DFT results

1. zinc-blende InP (space group F4̄3m): SCAN directional harmonic mean hole mass ⟨1/mh*⟩⁻¹ 0.134 mₑ [lab value: hole mass = 0.4 m_e (averaged)]
2. Ti2TaAlC2 (space group P63/mmc), -1.2% biaxial strain in the (0001) plane: PET-OMat-S (machine-learned potential) strain energy per atom 4.651 meV atom⁻¹, half-trace of the in-plane stress tensor (compression negative) -4.844 GPa
3. IrSnO4 (space group Cmmm), +1% biaxial strain in the (100) plane: PBE magnetic moment per atom 0.1 Bohr magnetons per atom
4. TaNbO₅ (space group P2₁/m): r²SCAN total energy with respect to the P2/m-ordered phase 0.447 meV atom⁻¹
5. CdSnO₂ (space group P4mm): LDA atomic volume 16 Å3/atom
6. AlB₃N₄ (space group P3m1): HSE06 calculated energy band gap 4.9 eV
7. Cr₄AlSnC₂ (space group P6̄m2), (0001) plane strained biaxially by +1.2%: PET-OMat-S (machine-learned potential) strain energy per atom 2.652 meV atom⁻¹, half-trace of the in-plane stress tensor (compression negative) 2.923 GPa
8. Ga₃Al₂P₅ (space group R3m), at the lattice parameters of Ga₃Al₂As₅: PBEsol+D3 calculated energy band gap 1.2 eV